Calculated properties

PdNi2Sn4 in R-3m by r2SCAN => volume 19 Å³/atom